Calculated properties

scheelite-type ZrSiO4 (110), 2 O termination above ZrSi by r²SCAN → occupied surface-state energy relative to the VBM 0.81 eV, isotropic surface stress f (tensile positive) -0.7 N/m
Mg4Se3S (Pmn21), substitutional Al impurity at the Mg site (AlMg), 2a site at (0, 0.83, 0.48) by HSE06 (remark: further charges may be stable) → trap level E_t − E_v (+1/−1) 3.76 eV, trap depth E_c − E_t (+1/−1) 0.10 eV
calcium actinium silver telluride CaAcAgTe3 (P21/m), Ag on the Ca site (AgCa) by r²SCAN+rVV10 with HSE06 band edges (remark: further charges may be stable) → number of unpaired electrons (q = 0) 1, number of unpaired electrons (q = -1) 0.00
calcium cerium bromide CaCe2Br6 (C2/m) by r²SCAN+rVV10 → E_hull 31 meV per atom, E_coh 4.25 eV/atom, theoretical density 4.46 g cm⁻³
half-Heusler TbNiSb (F-43m), (100) surface, ending in TbSb over Ni by r²SCAN → electron work function 3.1 eV
strontium calcium oxide Sr2CaO3 (P-3m1), Sr on the Ca site (SrCa), under the most favorable growth conditions for the defect by r²SCAN with HSE06 band edges → formation energy at the VBM for charge state 0 -0.03 eV
Sr2CuO2Br (R-3m), Cu vacancy (VCu) by r²SCAN with HSE06 band edges → trap level E_t − E_v (0/−1) 1.25 eV, trap depth E_c − E_t (0/−1) 2.93 eV
Sc2CrF8 (C2/m), (010) surface, ending in 2 F over Sc2CrF4, from the bulk band edges by HSE06 → valence band maximum below the vacuum level 5.8 eV
beta-Ga2O3, Li–C defect pair (LiGa–CO) by HSE06 → pairing energy (positive if bound) for C_O^{••••} + Li_Ga′′ → (C_O–Li_Ga)^{••} 4.55 eV
α-quartz SiO2 (P3221), Cu–Al defect pair (Cu_i–Al_Si) by r²SCAN → metastable trap level E_t − E_v (0/−1) 6.26 eV
Na2Li2B2O5 (110) (Cmcm), half a layer of Na termination above Na, from the bulk band edges by HSE06 → electron affinity (EA) -0.8 eV
CuGa2AsTe2 (I-4m2), substitutional Si impurity at the Ga site (SiGa) by r²SCAN+rVV10 with HSE06 band edges → number of unpaired electrons (q = +1) 0.00, number of unpaired electrons (q = 0) 1
Sr-Cu-Ga compound Sr3Cu2Ga4 (C2/m), (20-1) face, half a layer of Sr termination above Cu by r²SCAN → E_surf 0.9 J m-2
Ge2SeS (103) (P21/m), Se termination above S by r²SCAN+rVV10 → occupied surface-state energy relative to the VBM 0.19 eV, isotropic surface stress f (tensile positive) 0.1 N/m
2H-WSe2 (P63/mmc), V on W's site, in the growth that favours it most by r²SCAN+rVV10 with HSE06 band edges → formation energy at the VBM for charge state +1 0.71 eV, formation energy at the VBM for charge state 0 0.32 eV, formation energy at the VBM for charge state -1 0.62 eV
lanthanum niobium oxide La3Nb8O24 (C2/m), (20-1) face, half a layer of O termination above O by r²SCAN → electron work function 4.9 eV
L-Mg2NF, substitutional vanadium impurity at the Mg site by r²SCAN with HSE06 band edges → ZPL energy for hole capture by the +1 charge state 2.02 eV, relaxation energy for hole capture in charge state +1 1.51 eV, average phonon energy ⟨ħω⟩ for hole trapping at a defect of charge +1 51 meV, lower bound to the Huang-Rhys S factor for hole capture at a centre in charge state +1 29.5, classical barrier height E_b for nonradiative h⁺ capture at q = +1 0.04 eV
zirconium copper silicide Zr3Cu4Si4 (Immm), (100) face, Zr3Cu4Si4 termination above Zr3Cu4Si4 by r²SCAN → isotropic surface stress f (tensile positive) 2.0 N/m
GaVO4 (C2/m), Co on Ga's site by r²SCAN with HSE06 band edges (remark: further charges may be stable) → number of unpaired electrons (q = +3) 3, number of unpaired electrons (q = +2) 2, number of unpaired electrons (q = +1) 1, number of unpaired electrons (q = 0) 0.00, number of unpaired electrons (q = -1) 3
gallium vanadium oxide Ga2V3O8 (Cmce), (001) face, Ga termination above 2 O by r²SCAN → electron work function 4.7 eV
CuNiO2 (C2/m), (110) surface, ending in O over CuNi by r²SCAN+U → occupied surface-state energy relative to the VBM 0.28 eV, unoccupied surface-state depth (E_c − E_ss) 0.31 eV, isotropic surface stress f (tensile positive) 0.9 N/m
hafnium zirconium oxide HfZrO4 (Pc), Si–Sc defect pair (SiHf–ScHf), atomically ordered alloy by PBE0 (remark: the host may rearrange around Sc_Hf–Si_Hf(+1)) → trap level E_t − E_v (+1/0) 0.92 eV
double perovskite Ca2MgWO6, Mg on the Ca site (MgCa), under the most favorable growth conditions for the defect by r²SCAN with HSE06 band edges (remark: further charges may be stable) → formation energy at the VBM for charge state 0 0.85 eV, formation energy at the VBM for charge state -1 5.84 eV
CaAl3GaO7 (C2/c), configurationally random alloy by HSE06 → calculated E_g^SOC 5.41 eV, calculated band-gap bowing 0.42 eV
CuScSb2S5 (Cmc21), Sb on the Sc site (SbSc), under the most favorable growth conditions for the defect by r²SCAN+rVV10 with HSE06 band edges (remark: further charges may be stable) → formation energy at the VBM for charge state +2 -0.08 eV, formation energy at the VBM for charge state +1 0.24 eV, formation energy at the VBM for charge state 0 0.54 eV
Ti-Rh compound Ti3Rh5 (Pbam), neutral Ti vacancy (VTi), lattice site 2a (0 0 0), μ_Ti at the Ti-rich limit by r²SCAN → formation energy E_f 3.5 eV
SrY2Si3O10 (P-1), F on O's site, site 2i at 0.03 0.71 0.04 by r²SCAN with HSE06 band edges → trap level E_t − E_v (+1/−1) 5.48 eV, trap depth E_c − E_t (+1/−1) 1.34 eV
α-Zr2N2S (10-10), half a layer of S termination above ZrN, from the bulk band edges by r²SCAN → electron affinity (EA) 4.8 eV
LiI·2H2O (P-1) by HSE06 → calculated single-layer band gap 4.95 eV
barium titanium oxide Ba2Ti6O13 (C2/m), (20-1) face, O termination above O and Ba by r²SCAN+U → isotropic surface stress f (tensile positive) -0.1 N/m
BaSrMgSi2O7 (P21), substitutional Li impurity at the Mg site (LiMg) by r²SCAN with HSE06 band edges (remark: further charges may be stable) → number of unpaired electrons (q = 0) 1, number of unpaired electrons (q = -1) 0.00
BiAsSe3 (R3m), Se vacancy (VSe), Wyckoff 3a (0, 0, 0.82), at the chemical potential limit that most favors the defect by r²SCAN+rVV10 with HSE06 band edges (remark: further charges may be stable) → formation energy at the VBM for charge state +2 -0.74 eV, formation energy at the VBM for charge state 0 0.68 eV